DFT results

DFT (PBEsol) gives monoclinic Sr<sub>5</sub>N<sub>2</sub>SeS (Cm, no. 8) a longitudinal sound speed in the polycrystalline material of 4.393 km/s, a transverse acoustic velocity v<sub>T</sub> in polycrystalline form of 2.383 km/s and a Debye temperature derived from elastic moduli of 270.1 K.
DFT (r2SCAN) gives orthorhombic V<sub>2</sub>WFe<sub>4</sub>Ga intermetallic (Pmmm, no. 47) (remark: doubtful) a longitudinal sound speed in the polycrystalline material of 5.190 km/s, a transverse acoustic velocity v<sub>T</sub> in polycrystalline form of 2.842 km/s and a Debye temperature derived from elastic moduli of 401.4 K.
hybrid DFT (HSE06) predicts that Mn3Ge (Pm-3n) (remark: doubtful) has a longitudinal sound speed in the polycrystalline material of 4.745 km/s, a transverse acoustic velocity v<sub>T</sub> in polycrystalline form of 2.888 km/s and a Debye temperature derived from elastic moduli of 373.5 K.
DFT (PBEsol) gives rhombohedral Co<sub>2</sub>NiCu intermetallic (R3m, no. 160) a longitudinal sound speed in the polycrystalline material of 6.100 km/s, a transverse acoustic velocity v<sub>T</sub> in polycrystalline form of 3.259 km/s and a Debye temperature derived from elastic moduli of 493.4 K.
hybrid DFT (HSE06) predicts that orthorhombic ZrVMoGe<sub>2</sub> (zirconium vanadium molybdenum germanide) (Pmc2<sub>1</sub>, no. 26) has a longitudinal sound speed in the polycrystalline material of 6.149 km/s, a transverse acoustic velocity v<sub>T</sub> in polycrystalline form of 3.440 km/s and a Debye temperature derived from elastic moduli of 452.4 K.
DFT (PBEsol) predicts that tetragonal BeCdGe<sub>2</sub>As<sub>4</sub> (I-4, no. 82) has a longitudinal sound speed in the polycrystalline material of 4.751 km/s, a transverse acoustic velocity v<sub>T</sub> in polycrystalline form of 2.697 km/s and a Debye temperature derived from elastic moduli of 317.4 K.
DFT (PBEsol) predicts that monoclinic Zr<sub>6</sub>Al<sub>2</sub>GaN<sub>3</sub> (zirconium aluminum gallium nitride) (C2/m, no. 12) has a longitudinal sound speed in the polycrystalline material of 6.504 km/s, a transverse acoustic velocity v<sub>T</sub> in polycrystalline form of 3.712 km/s and a Debye temperature derived from elastic moduli of 487.6 K.
DFT (PBEsol) gives rhombohedral CoPt<sub>2</sub>Pd intermetallic (R-3m, no. 166) a longitudinal sound speed in the polycrystalline material of 4.806 km/s, a transverse acoustic velocity v<sub>T</sub> in polycrystalline form of 2.465 km/s and a Debye temperature derived from elastic moduli of 341.3 K.